Calculated properties

Compound; Space group; Case; Theory; Result
Ba2SrS3; #71; free holes; HSE06 + spin-orbit coupling; "Seebeck coefficient S at T = 900 K and doping concentration 1e+18 cm⁻³ 792 μV/K; Seebeck coefficient S at T = 900 K and doping concentration 1e+19 cm⁻³ 594 μV/K; Seebeck coefficient S at T = 900 K and doping concentration 1e+20 cm⁻³ 398 μV/K; Seebeck coefficient S at T = 900 K and doping concentration 1e+21 cm⁻³ 216 μV/K"
SrInAsO; #186; electrons as charge carriers; r2SCAN + spin-orbit coupling; "Seebeck coefficient S at T = 900 K and doping concentration 1e+18 cm⁻³ -410 μV/K; Seebeck coefficient S at T = 900 K and doping concentration 1e+19 cm⁻³ -222 μV/K; Seebeck coefficient S at T = 900 K and doping concentration 1e+20 cm⁻³ -96 μV/K"